{"compound": "pyrochlore lutetium dititanate", "system": "at 4.5 GPa", "method": "PBEsol", "remark": "without LO-TO splitting", "top zone-centre optical mode [cm-1]": 806}
{"compound": "L12 InPt3", "space_group": "Pm-3m", "system": "+1.6% biaxial strain in the (111) plane", "method": "HSE06", "lowest Γ-point phonon frequency excluding acoustic modes (imaginary reported as negative) [cm-1]": 95.61}
{"compound": "Ga2Ge2O7", "space_group": "C2/m", "method": "HSE06", "mean atomic volume [Å3/atom]": 11}
{"compound": "SnRhZrLi", "space_group": "F-43m", "system": "-2.25% biaxial strain in the (001) plane, other dimensions held", "method": "LDA (VWN)", "computed minimum direct band gap [eV]": 1.723}
{"compound": "Sr2Ag6AlGa3", "space_group": "P-6m2", "method": "LDA", "remark": "doubtful: it includes the strain energy of another functional's geometry", "alloy formation enthalpy from the P6/mmm parent compounds SrAg3Ga2 and SrAg3Al2 [meV atom⁻¹]": 0.074}
{"compound": "Mn4Fe2Si3Ge3", "space_group": "Imm2", "method": "PBEsol", "E_form [eV/atom]": -0.3}
{"compound": "delafossite silver aluminium oxide", "space_group": "R-3m", "method": "B1WC", "computed minimum direct band gap [eV]": 4.229}
{"compound": "In4HgSb4S", "space_group": "R3m", "system": "+2% uniaxial strain along [1-100]", "method": "HSE06", "mean atomic volume [Å3/atom]": 34}
{"compound": "Sn8Au2PdNi", "space_group": "I4/mmm", "method": "PBEsol", "remark": "without LO-TO splitting", "top zone-centre optical mode [cm-1]": 159}
{"compound": "TaLaSr2O6", "space_group": "C2/m", "method": "PBEsol", "directionally averaged hole effective mass (harmonic mean) [m₀]": 3.317, "isotropic shear modulus μ (Hill approximation) [GPa]": 48.37, "Young's modulus (Voigt–Reuss–Hill average) [GPa]": 129.5, "Poisson's ratio (Voigt–Reuss–Hill average)": 0.339, "longitudinal wave speed c_L in a polycrystal [km s⁻¹]": 5.500}
{"compound": "Al7Pt", "space_group": "C2/m", "method": "AM05", "density of states N(E) averaged over approximately E_F ± 0.2 eV [states/eV per atom]": 0.335}
{"compound": "Ti6GeSi2", "space_group": "P-62m", "method": "r2SCAN", "electron-phonon resistivity at 300 K [μΩ-cm]": 41}